DFT results

- Y3NS3 [Pnma]: DFT-r2SCAN C44 49.2 GPa, C55 44.2 GPa, C66 23.4 GPa
- double perovskite Sr2YOsO6: DFT-r2SCAN C11 235 GPa, C12 134 GPa, C13 93.9 GPa, C22 238 GPa, C23 81.1 GPa, C33 287 GPa
- LiSr2ReO6 [I4/m]: DFT-r2SCAN C11 179 GPa, C12 38.9 GPa, C13 78.3 GPa, C33 138 GPa, C44 35.1 GPa, C66 40.2 GPa
- BaNiCu [P2_1/m]: r²SCAN+rVV10 C44 2.9 GPa, C55 6.7 GPa, C66 21.0 GPa, C15 1.9 GPa, C25 -1.2 GPa, C35 -0.1 GPa
- RbBi2Br7 [P-1]: r²SCAN+rVV10 C45 -0.4 GPa, C46 -1.3 GPa, C56 2.1 GPa
- Fe5Co4Ge [C2/m]: DFT-r2SCAN C46 -23.0 GPa
- Li4Si2H [Cmmm]: DFT-r2SCAN C44 31.7 GPa, C55 44.3 GPa, C66 47.9 GPa
- TiSbTe4 [C2/m]: r²SCAN+rVV10 C46 -5.1 GPa
- MgCr2O2(PO4)2 [P1]: r²SCAN+U C24 10.7 GPa, C25 3.2 GPa, C26 -8.4 GPa, C34 -23.2 GPa, C35 -29.5 GPa, C36 7.3 GPa
- MgTiRh4Zn2 [P4/mmm]: DFT-r2SCAN C11 304 GPa, C12 109 GPa, C13 140 GPa, C33 252 GPa, C44 97.6 GPa, C66 65.7 GPa
- C6H8N4O2 [P2_1/c]: r²SCAN+rVV10 C44 29.9 GPa, C55 23.1 GPa, C66 14.5 GPa, C15 5.9 GPa, C25 -2.4 GPa, C35 25.6 GPa
- Ti6NiS2 [P-62m]: DFT-r2SCAN C11 280 GPa, C12 102 GPa, C13 96.6 GPa, C33 255 GPa, C44 94.3 GPa
- La2CuZn3 [Pmm2]: DFT-r2SCAN C44 28.6 GPa, C55 11.0 GPa, C66 8.8 GPa
- Sr8Ag2N [C2/m]: r²SCAN+rVV10 C11 32.4 GPa, C12 10.1 GPa, C13 14.3 GPa, C22 31.1 GPa, C23 9.6 GPa, C33 38.5 GPa
- ScTa2S6 [C2/m]: r²SCAN+rVV10 C44 47.6 GPa, C55 32.1 GPa, C66 25.9 GPa, C15 5.6 GPa, C25 10.9 GPa, C35 36.3 GPa
- Sr6Ag5 [Immm]: DFT-r2SCAN C11 41.9 GPa, C12 16.8 GPa, C13 21.8 GPa, C22 45.0 GPa, C23 16.2 GPa, C33 41.5 GPa
- Na3MgMn2O6 [P1]: r²SCAN+U C45 0.7 GPa, C46 0.6 GPa, C56 0.9 GPa
- La2Pd4Ga3Sn [P-4m2]: DFT-r2SCAN C11 155 GPa, C12 55.4 GPa, C13 100 GPa, C33 130 GPa, C44 21.5 GPa, C66 11.7 GPa
- Gd3AuO6 [P-1]: DFT-r2SCAN C44 57.5 GPa, C55 76.4 GPa, C66 54.7 GPa, C14 5.9 GPa, C15 -10.2 GPa, C16 -4.8 GPa
- melilite-type Gd2Be2GeO7: DFT-r2SCAN C11 287 GPa, C12 124 GPa, C13 94.3 GPa, C33 274 GPa, C44 76.7 GPa, C66 99.2 GPa
- AgSn2GeTe4 [P2/m]: r²SCAN+rVV10 C46 15.2 GPa
- Al2O3 [P21/m]: DFT-r2SCAN C44 94.1 GPa, C55 71.3 GPa, C66 55.1 GPa, C15 -0.2 GPa, C25 3.4 GPa, C35 -2.8 GPa
- CaLa2CoO6 [P2_1/c]: r²SCAN+U C11 238 GPa, C12 131 GPa, C13 104 GPa, C22 186 GPa, C23 89.8 GPa, C33 251 GPa
- Ag2AlBS4 [I-4]: DFT-r2SCAN C16 0.0 GPa
- Ta2PtAl3 [P6_3/mmc]: DFT-r2SCAN C11 342 GPa, C12 97.0 GPa, C13 120 GPa, C33 380 GPa, C44 118 GPa
- KNaEuTaO5 [P4/nmm]: DFT-r2SCAN C11 193 GPa, C12 37.8 GPa, C13 47.3 GPa, C33 117 GPa, C44 32.5 GPa, C66 34.6 GPa
- Sc6C2NS3 [C2/m]: DFT-r2SCAN C11 274 GPa, C12 75.2 GPa, C13 69.6 GPa, C22 275 GPa, C23 70.0 GPa, C33 266 GPa
- Au2TiTe3 [C2/m]: r²SCAN+rVV10 C11 105 GPa, C12 37.1 GPa, C13 25.4 GPa, C22 84.2 GPa, C23 41.3 GPa, C33 79.6 GPa
- Ba8AuAs5 [I-4]: r²SCAN+rVV10 C11 68.3 GPa, C12 14.5 GPa, C13 15.2 GPa, C33 68.5 GPa, C44 16.2 GPa, C66 14.6 GPa
- VMn5Al4 [P4/mmm]: DFT-r2SCAN C11 123 GPa, C12 78.5 GPa, C13 71.3 GPa, C33 129 GPa, C44 116 GPa, C66 114 GPa
- BaSc2F8 [C2/m]: DFT-r2SCAN C46 -6.6 GPa
- Ba2AuGaN [P2_1/m]: r²SCAN+rVV10 C11 53.5 GPa, C12 42.4 GPa, C13 21.0 GPa, C22 68.9 GPa, C23 30.4 GPa, C33 42.3 GPa